Calculated properties

We ran rev-vdW-DF2 on cyclo[CH2CH2CH2CHCH]* + * → cyclo[CH2CH2CHCHCH]* + H* over W(110) (remark: not checked against measurements) and found that its reaction energy (each species adsorbed separately) is -0.29 eV. We ran LAK on r²SCAN geometries on a Zn atom (bonded to 5 O; 3.85 Å from the defect) at an O vacancy (charge 0; the missing O was bonded to 3 In and 1 Ga; nearest metals Ga at 1.4 Å, In at 1.9 Å, In at 2.2 Å, In at 2.6 Å and Ga at 3.4 Å) in InGaZnO4 with an amorphous structure (remark: such values missed their lab check; a learned potential made the glass) and found that its quadrupole coupling C_Q of ⁶⁷Zn is -7.0 MHz. We ran LDA on the polar Pca2₁ phase of Hf0.5Zr0.5O2 with 9.38 cat.% Ba and compensating vacancies on 4.69% of O sites (zero pressure, one Zr15Hf14Ba3O61 SQS) (remark: not checked against measurements; a more distorted form of the stress-free polar phase is lower) and found that its mean optical permittivity is 5.22. We ran transition-state theory on r²SCAN+rVV10 on HfCl4 adsorbed on a full inhibitor layer of 2,2,6,6-tetramethyl-3,5-heptanedione (enol) (bound by Hthd + NH2* → C11H19O2* + NH3; 1.7 per nm²), less one molecule per cell, on amorphous Si3N4 film surface with NH2 and NH site densities of 4.3 and 4.3 nm⁻², respectively (surface cell area 1.16 nm², p = 10 Pa) (remark: not checked against measurements; one patch of a glass that a learned potential made; the reference layer relaxed to a lower form; the slab has a lower form; with estimated vibrations) and found that its log10 of the equilibrium fractional coverage by the intact molecule, ignoring reactions (250 °C) is 0.0. We ran HSE06 on the B interstitial in α-Ga2O3 (remark: a lower state may be missing; the host's gap may be too narrow; this method missed its lab check) and found that its transition level above valence band (+3/+1) is 4.38 eV and its transition level below conduction band (+3/+1) is 0.26 eV. When the electron-induced loss of a singly charged fluorine cation from gas-phase CF3COOH leaving neutral CF2C(O)OH and 2 free electrons (parent molecule: trifluoroacetic acid) is calculated with B2GP-PLYP-D3(BJ)//ωB97X-D3(BJ) (remark: this method's mean absolute error is over its lab check's limit), the thermochemical threshold energy at 0 K is 22.33 eV. When the gas-phase reaction TaCl4(NMe2) → TaHCl4 + MeN=CH2 is calculated with ωB97M-V//PBE0-D3(BJ) (remark: not checked against measurements), the reaction enthalpy at 298 K is 205.6 kJ/mol, the Gibbs energy of reaction at 298 K and 1 bar is 157 kJ/mol, the Gibbs energy of reaction at 500 K and 1 bar is 122 kJ/mol and the Gibbs energy of reaction at 700 K and 1 bar is 89 kJ/mol. When the reaction NH2(g) + H* → NH3(g) (abstraction by a radical) at a surface Si atom at a step's edge on step-and-terrace 4H-SiC(000-1) surface, H-covered, with a step height of one bilayer (surface cell area 2.62 nm²) is calculated with r²SCAN+rVV10 (remark: this method missed its lab check on barriers; no saddle was found), the activation barrier (from the start of the path) is 0.00 eV and the overall barrier (largest rise from any state to a later one, desorption included) is 0.24 eV. When the reaction cyclo[CH(CH2CH3)CH2CH2CH2CH2]* → cyclo[C(CH2CH3)CH2CH2CH2CH2]* + H* on Ir(111) is calculated with harmonic transition-state theory on rev-vdW-DF2 (remark: this method missed its lab check on barriers; further bonds break past the saddle), the log10 of the forward rate constant in s⁻¹ (200 °C) is 6.6, the log10 of the forward rate constant in s⁻¹ (300 °C) is 7.7, the log10 of the forward rate constant in s⁻¹ (400 °C) is 8.5, the log10 of the backward rate constant in s⁻¹ (300 °C, per site at unit coverages) is 8.6 and the log10 of the reaction probability per collision from the gas (300 °C) is -1.6. We ran r²SCAN+rVV10//rev-vdW-DF2 on the decomposition of adsorbed CHC to adsorbed CH and adsorbed atomic carbon over the Si-terminated (021) surface of C49-phase TiSi2 (lattice constants a < c < b) (remark: the same calculation in rev-vdW-DF2 missed its lab check) and found that its activation barrier from the adsorbed reactant is 0.72 eV. When gaseous Ti(OH) (name: hydroxotitanium) is calculated with PBE0-D3(BJ)//ωB97X-D3(BJ) (remark: the doublet is spin-contaminated, so the true gap may differ much; a ground state's spin is unsure), the electronic energy of the doublet relative to the quartet is 0.32 eV. We ran PBEsol ΔSCF on r²SCAN+rVV10 geometries on an O atom (in Cl2HOSi; bonded to H and Si; accepting an H bond from O, donating an H bond to O) of the adsorbed product of the step O-SiCl3* + H2O → O-SiCl2(OH)* + HCl (earlier: SiCl4 binds at O-H and loses Cl as HCl) on hydroxylated α-cristobalite SiO2(101) (single silanols, 4.9 OH/nm²) (surface coverage 0.61 nm⁻²) (remark: not checked against measurements; the product may have lower forms) and found that its core-level O 1s binding-energy shift (relative to O bonded to 2 H in gaseous H2O) is -1.40 eV. When a free pair of neutral argon and arsenic atoms (lowest-lying state found, measured from the free-atom dissociation limit) is calculated with scalar-relativistic MP2 (remark: not checked against measurements), the interaction energy (0.4 Å apart) is 2141.7 eV, the interaction energy (0.45 Å apart) is 1581.6 eV, the interaction energy (0.5 Å apart) is 1158.0 eV, the interaction energy (0.6 Å apart) is 633.3 eV, the interaction energy (0.7 Å apart) is 378.3 eV and the interaction energy (0.8 Å apart) is 243.1 eV. We ran DLPNO-CCSD(T)/CBS//B3LYP-D4 plus ωB97M-V/SMD solvation on acid hydrolysis of the Si–O bond in the SiO2 cluster model Si(OH)F2-OSiH3 by aqueous H3O⁺ (3 additional explicit water molecules, 1 M etchant, associative mechanism) (remark: this method missed its lab check; probably too high, as the hydronium must stay beside the bond) and found that its Gibbs energy barrier at 25 °C (largest rise from the reactants or any minimum reached first) is 82.8 kJ/mol and its log10 of the Eyring rate per bond in s⁻¹ (25 °C, 1 mol/L of etchant) is -1.7. When dissociative electron attachment to gas-phase ZrCl(NH2)3 forming NH2⁻ and ZrCl(NH2)2 is calculated with PBE0-D3(BJ)//ωB97X-D3(BJ) (remark: not checked against measurements), the thermochemical threshold energy at 0 K is 3.59 eV. We ran r²SCAN + transition-state theory with r²SCAN vibrations on Al3V intermetallic (space group #139) (tetragonal D0_22, Al excess of 0.2 at.%) (remark: this method missed its lab check on diffusion in compounds; uses lower magnetic states in which it wasn't relaxed; a lower path may exist) and found that its Arrhenius activation energy at 300 °C of the net-transport (not tracer) diffusivity of whole formula units (in the basal plane) is 3.77 eV, its log10 of the net-transport (not tracer) diffusivity of whole formula units in cm²/s at 100 °C (in the basal plane) is -52.1, its log10 of the net-transport (not tracer) diffusivity of whole formula units in cm²/s at 300 °C (in the basal plane) is -34.3, its log10 of the net-transport (not tracer) diffusivity of whole formula units in cm²/s at 400 °C (in the basal plane) is -29.4, its prefactor of the net-transport (not tracer) diffusivity of whole formula units (in the basal plane) is 0.07 cm²/s and its activation volume of the net-transport (not tracer) diffusivity of whole formula units (in the basal plane) is 0.47 atomic volumes. When a vacancy of Al next to a vacancy of N in wurtzite AlN (space group P63mc) (charge -1, spin 1/2, about Cs symmetry, nucleus: N with 4 Al at 1.85 to 1.91 Å, 1.85 Å from the atom with the most spin, mean of 2 alike, the higher in isotropic coupling's size of 2 such) is calculated with PBEsol on HSE06 geometries, the isotropic ¹⁴N hyperfine coupling a is 6.49 MHz, the axial ¹⁴N hyperfine coupling b (A∥ = a + 2b) is 1.70 MHz, the quadrupole coupling eQVzz/h of ¹⁴N is 0.32 MHz and the net spin on the atom (in its Voronoi cell) is 0.036 electrons. When a C atom (bonded to 3 H and Ga) of intact adsorbed GaMe3 on clean RuAl(110) surface (surface coverage 1.00 nm⁻²) is calculated with RPBE ΔSCF on r²SCAN+rVV10 geometries (remark: its lab check passed, but had no case like this; at best metastable, as a reacted form is lower), the core-level C 1s binding energy (from the Fermi level, calibrated to one measured line) is 283.29 eV. We ran CCSD(T)//ωB97X-D3(BJ) on Cl⁻ production by DEA to gas-phase WOCl with WO as the neutral fragment (remark: not checked against measurements; some of this molecule's thresholds have a large triples correction; a ground state's spin is unsure) and found that its thermochemical threshold energy at 0 K is 0.84 eV. We ran r²SCAN on an In atom (bonded to 5 O; 3.32 Å from the defect) at interstitial H (charge +1; as a hydroxyl; nearest metals In at 2.5 Å, In at 2.6 Å, In at 2.9 Å, In at 3.1 Å and In at 3.3 Å) in In2O3 with an amorphous structure (remark: such values missed their lab check, which had only other elements; a learned potential made the glass; the structure isn't a minimum in HSE06) and found that its quadrupole coupling C_Q of ¹¹⁵In is -122 MHz and its field-gradient asymmetry η is 0.59. We ran PBE0-D3(BJ) on r²SCAN+rVV10 geometries on one H2 molecule in H-free amorphous silicon oxycarbide with 9 at.% C (Si42C10O64 model) (remark: not checked against measurements; the glass is a bond-switching model) and found that its solution energy at the lowest site (from the free gas, negative if bound, median over 5 cells) is -0.15 eV. We ran transition-state theory on optB88-vdW//r²SCAN+rVV10 on the reaction HfCp2Me2 → Hf(C5H5)2Me* + Me* (with one of the surface's OH pulled off it and onto the Hf in the product's settled form, so that the unit has no bond to the surface; HfCp2Me2 = bis(cyclopentadienyl)dimethylhafnium) on Cu2O(100) with 5.6 bridging OH/nm² (model of native copper oxide) (surface cell area 1.43 nm², p = 10 Pa) (remark: r2SCAN+rVV10 missed its lab check on sticking probabilities; a product has no bond to the surface, and might desorb; the product can fall back, so it assumes a further step that takes 1 s; with estimated vibrations) and found that its log10 of the net rate per site in s⁻¹, ignoring competing reactions (150 °C) is -3.9, its log10 of the net rate per site in s⁻¹, ignoring competing reactions (250 °C) is -3.7, its log10 of the net rate per site in s⁻¹, ignoring competing reactions (350 °C) is -3.5 and its log10 of the net rate per site in s⁻¹, ignoring competing reactions (450 °C) is -3.5. We ran r²SCAN+rVV10 on the band of the antisymmetric Mo-F stretch of F bonded to Mo (4 modes per cell) at the reacting site before the step O-MoF5* + H2O → O-MoF4(OH)* + HF (earlier: MoF6 binds at O-H and loses F as HF) on hydroxylated (0001) surface of α-Al2O3 at a bridging OH coverage of 15.3 nm⁻² (1.4 nm² supercell) (remark: such values missed their lab check in r2SCAN+rVV10; less sure, as it couples to atoms that were held) and found that its harmonic wavenumber (intensity-weighted mean) is 616 cm-1 and its harmonic wavenumber with D in place of H is 611 cm-1. We ran PBE0-D3(BJ) on the gas-phase reaction Mo(acac)3 + H2 → MoH(acac)2 + Hacac (acac: acetylacetonato) (remark: not checked against measurements; the saddle lies below the separated products; oxidative addition wasn't searched) and found that its activation enthalpy at 298 K (one step, from separated reactants) is 124.6 kJ/mol and its activation entropy at 298 K and 1 bar (one step, from separated reactants) is -100 J/(mol K). We ran r²SCAN on a-In-Ga-Zn-O (In:Ga:Zn = 3:1:1) containing an H_i defect (sample #3, 168 atoms) (remark: a learned potential made the glass; not checked against measurements; the RPA puts such levels lower in energy; the trap may ionise in a larger cell) and found that its transition level below conduction band (+1/-1, between each charge's most stable site) is -0.82 eV. We ran RPBE//rev-vdW-DF2 on the reaction Al(hfac)I* → Al(hfac)* + I* on Al-terminated θ-CuAl2(001) (hfac: hexafluoroacetylacetonate) (remark: this method puts whole depositions too far uphill) and found that its reaction energy (each species adsorbed separately) is 0.64 eV. When splitting of Si(CH3)2(OH)–OH (a cluster mimicking low-k organosilica) at the Si–O bond by HF2⁻ under aqueous conditions (extra explicit waters: 3, etchant: 1 M, mechanism: associative, path: alternative to the lowest found) is calculated with DLPNO-CCSD(T)/CBS//B3LYP-D4 plus ωB97M-V/SMD solvation (remark: this method missed its lab check), the Gibbs energy barrier at 25 °C (largest rise from the reactants or any minimum reached first) is 67.2 kJ/mol. When fluorine adatom layer on the aluminum-terminated Al3Ti(110) surface (1.4 nm² surface supercell) is calculated with r²SCAN+rVV10//rev-vdW-DF2 (remark: not checked against measurements; the surface itself rearranges; lies above a mixture of thinner and denser layers in rev-vdW-DF2), the mean formation energy per adsorbate (6.4 per nm², against F2(g)) is -4.56 eV, the mean formation energy per adsorbate (8.6 per nm², against F2(g)) is -4.57 eV and the mean formation energy per adsorbate (10.7 per nm², against F2(g)) is -4.60 eV. When the gas-phase dissociation RuCl3Br → RuCl2Br + Cl is calculated with B2GP-PLYP-D3(BJ)//ωB97X-D3(BJ) (remark: not checked against measurements; a ground state's spin is unsure), the bond dissociation energy at 0 K is 2.64 eV. We ran HSE06 on r²SCAN geometries on an O atom (bonded to 4 In; 3.30 Å from the defect) at interstitial H (charge +1; as a hydroxyl; nearest metals Zn at 2.3 Å, Zn at 2.5 Å, Zn at 2.5 Å, In at 2.6 Å and In at 2.7 Å) in amorphous phase of In-Ga-Zn-O with 3:1:2 cation stoichiometry (remark: such values missed their lab check; a learned potential made the glass; the sign means little, as η is near 1) and found that its quadrupole coupling C_Q of ¹⁷O is 0.83 MHz. When bis(cyclopentadienyl)dimethylhafnium adsorbed on a full inhibitor layer of aniline (bound by aniline + OH* → C6H6N* + H2O; 4.2 per nm²) on amorphous HfO2 with 6.7 OH per nm² (1.19 nm² cell) is calculated with rev-vdW-DF2//r²SCAN+rVV10 (remark: not checked against measurements; one patch of a glass that a learned potential made), the molecular adsorption energy (negative if bound) is -0.58 eV. We ran ωB97X-D3(BJ) on gaseous SiHFCl⁻ (singlet, anion of: chlorofluorosilyl radical) and found that its Si-H distance is 1.545 Å, its Si-F distance is 1.679 Å, its Si-Cl distance is 2.240 Å, its Cl-Si-F angle is 98 degrees, its Cl-Si-H angle is 93 degrees and its F-Si-H angle is 96 degrees.